Calculated properties

Within DD-r2SCAN, strontium replacing hafnium in monoclinic hafnium oxide (space group P2₁/c, no. 14) (spin magnetic moments of 1 and 0 μB in charge states +1 and 0, respectively, metastable in charge state 0) (remark: such values missed their lab check) is found to have a vertical emission energy if radiative (electron capture at charge +1) of 3.96 eV.